First-principles data

## AlCaCu2S4 (space group I-42m, #121)
DFT-r2SCAN results
Vzz at the S nucleus: -6.28 ×10²¹ V/m²
S quadrupolar asymmetry parameter ηQ: 0.76
modulus of the sulfur nuclear quadrupole coupling e²Qq/h: 10.5 MHz
position of the highest-frequency peak in the sulfur NQR spectrum: 5.76 MHz

## Ca3PSb (space group Pnma, #62)
r²SCAN+rVV10 results
Ca–P nearest-neighbor distance: 2.78 Å
Ca–Sb nearest-neighbor distance: 3.15 Å

## Mg2ZrRh4Ge (space group P4/mmm)
DFT-r2SCAN results
per-atom electron population of the occupied Zr(4d) states: 3.0
band center ε_4d − EF of occupied Zr states: -3.36 eV
per-atom electron population of the occupied Rh(4d) states: 8.6
band center ε_4d − EF of occupied Rh states: -3.02 eV
per-atom electron population of the occupied Ge(4s) states: 1.4
band center ε_4s − EF of occupied Ge states: -10.04 eV

## ScSrZn17 (space group R3m, #160)
DFT-r2SCAN results
average volume per atom: 16 A^3/atom

## Cu8Ga3 (space group C2/m)
DFT-r2SCAN results
interband contribution to ε2 at 3 eV: 9.6
interband contribution to ε2 at 5 eV: 8.0

## Ga2Hf4In5 (space group P2/m, #10)
DFT-r2SCAN results
per-atom electron population of the occupied Hf(5d) states: 3.1
band center ε_5d − EF of occupied Hf states: -2.37 eV
per-atom electron population of the occupied In(5s) states: 1.0
band center ε_5s − EF of occupied In states: -6.37 eV
per-atom electron population of the occupied In(5p) states: 2.1
band center ε_5p − EF of occupied In states: -3.52 eV

## LaMn4Si2 (space group Cmmm, #65)
DFT-r2SCAN results
remark: metallic, and in good metals electrons carry most of the heat
Pugh's ratio B/G: 1.25
longitudinal speed of sound: 5.53 km s⁻¹
shear wave velocity: 3.44 km s⁻¹
average speed of sound: 3.79 km s⁻¹
Debye characteristic temperature: 433 K
minimal lattice thermal conductivity (k_min): 1.0 W/(m K)

## CeGeS4Tl (space group P-1, #2)
r²SCAN+rVV10 results
cerium site moment: 0.99 Bohr magnetons

## Ir2O12Sr6Zn (space group C2/m, #12)
DFT-r2SCAN results
per-atom electron population of the occupied Zn(3d) states: 9.9
Zn 3d-band center vs. VBM (occupied states): -5.13 eV
per-atom electron population of the occupied Ir(5d) states: 6.3
Ir 5d-band center vs. VBM (occupied states): -4.58 eV
per-atom electron population of the occupied O(2p) states: 5.2
O 2p-band center vs. VBM (occupied states): -3.11 eV

## AgCl6Co2Rb (space group C2/c, #15)
r²SCAN+U+rVV10 results
average volume per atom: 26 A^3/atom

## AgAuF2 (space group R-3m, #166)
DFT-r2SCAN results
Vzz at the Ag nucleus: -6.44 ×10²¹ V/m²
Ag quadrupolar asymmetry parameter ηQ: 0.00
Vzz at the F nucleus: 15.0 ×10²¹ V/m²
F quadrupolar asymmetry parameter ηQ: 0.00

## Ag2Au2GaMg (space group Pmc2_1, #26)
DFT-r2SCAN results
N_4d(EF) of Ag in states/(eV·Ag atom): 0.043
N_5d(EF) of Au in states/(eV·Au atom): 0.071
N_4s(EF) of Ga in states/(eV·Ga atom): 0.095
N_4p(EF) of Ga in states/(eV·Ga atom): 0.45

## AgBr6Pb2Rb (space group R3, #146)
r²SCAN+rVV10 results
calculated SOC-corrected minimum direct gap: 2.03 eV

## C10H10O3 (space group P-1, #2)
r²SCAN+rVV10 results
per-atom electron population of the occupied C(2p) states: 2.7
C 2p-band center vs. VBM (occupied states): -5.33 eV
per-atom electron population of the occupied H(1s) states: 0.7
H 1s-band center vs. VBM (occupied states): -6.20 eV
per-atom electron population of the occupied O(2p) states: 4.5
O 2p-band center vs. VBM (occupied states): -4.70 eV

## AlCuFeTi (space group F-43m, #216)
DFT-r2SCAN results
bare plasma frequency ωpl: 3.88 eV
RMS Fermi velocity: 3.51 ×10⁵ m/s
interconnect figure of merit ρλ: 12.4 ×10⁻¹⁶ Ω m²

## CuPt3Zn4 (space group I4/mmm, #139)
DFT-r2SCAN results
mean Bader charge on platinum atoms: -0.78 e
mean Bader charge on copper atoms: 0.11 e
mean Bader charge on zinc atoms: 0.56 e